Calculated properties

the reaction Mo(CH2CHCH2)Cp(CO)2(g) + 5 NH3(g) → Mo(s) + CH2CCH2(g) + 5 HCN(g) + 2 CO(g) + 8 H2(g) | r2SCAN+rVV10//rev-vdW-DF2 (remark: this method missed its lab check, putting depositions too far uphill) | E_elec(products) − E_elec(reactants): 15.16 eV | thermodynamic driving force as ΔG of reaction at 200 °C, each gas at 1 bar: 6.43 eV | thermodynamic driving force as ΔG of reaction at 300 °C, each gas at 1 bar: 5.04 eV | thermodynamic driving force as ΔG of reaction at 400 °C, each gas at 1 bar: 3.63 eV
reaction 4 AlH3(N(CH3)3)(g) + RuOF4(g) → Ru(s) + 4 AlF(g) + 4 N(CH3)3(g) + 5 H2(g) + H2O(g) | rev-vdW-DF2 (remark: this method missed its lab check, putting depositions too far uphill) | E_elec(products) − E_elec(reactants): -4.43 eV | thermodynamic driving force as ΔG of reaction at 200 °C, each gas at 1 bar: -10.43 eV | thermodynamic driving force as ΔG of reaction at 300 °C, each gas at 1 bar: -11.62 eV | thermodynamic driving force as ΔG of reaction at 400 °C, each gas at 1 bar: -12.82 eV